First-principles data

According to r2SCAN+D4, alarsite (aluminum arsenate) (remark: without LO-TO splitting) has a top optical phonon of 1028 cm⁻¹.
At the PET-OMat-S (machine-learned potential) level, NbSi$_4$TiW$_2$ (Pmm2) (remark: without LO-TO splitting) shows a top optical phonon of 414 cm⁻¹.